DFT results

* Mg₂IrGa₃ (space group P6₃/mmc, hexagonal): r²SCAN R at λ = 450 nm 51 %, R at λ = 550 nm 51 %, R at λ = 633 nm 50 %, R at λ = 650 nm 50 %
* Al₃O₃(PO₄) (space group R3m, rhombohedral): HSE06 calculated band gap 7.41 eV
* NaPuCl₅ (space group C2/c, monoclinic): r2SCAN+rVV10 convex hull distance ΔE_hull 22 meV/atom, cohesive energy per atom 3.76 eV atom⁻¹, theoretical density 3.88 g/cm3, formation energy with SOC -2.145 eV atom⁻¹
* Sc2AuIn (space group Fm-3m): r²SCAN lightness (L*) 71, redness (a*) -3, CIE 1976 b* coordinate 2, chroma C* 3
* Tl₂UI₄Br₂ (space group C2/m, monoclinic): r2SCAN+U main component Vzz of the EFG tensor at Tl -1.93 ×10²¹ V/m², asymmetry parameter of the electric field gradient at Tl 0.46, main component Vzz of the EFG tensor at I -8.14 ×10²¹ V/m², asymmetry parameter of the electric field gradient at I 0.71, magnitude of the I quadrupole coupling constant 135 MHz, max. NQR freq. (I) 37.6 MHz
* Sc₂OsGa (space group P4/mmm, tetragonal): r²SCAN total DOS at the Fermi energy calculated with SOC 0.33 per eV per atom
* Zr₅AlSb₃ (space group P6₃/mcm, hexagonal): r²SCAN Drude plasma frequency 2.27 eV, rms electron group velocity at EF 2.98 ×10⁵ m/s, resistivity–mean free path product (ρλ) 32.1 ×10⁻¹⁶ Ω m², plasma frequency along the direction where it is lowest 2.12 eV, largest principal plasma frequency 2.53 eV, figure of merit ρλ along the optimal transport axis 28.9 ×10⁻¹⁶ Ω m²
* SrCdGe (space group Pnma, orthorhombic): r²SCAN lightness (L*) 79, redness (a*) -2, CIE 1976 b* coordinate -4, chroma C* 4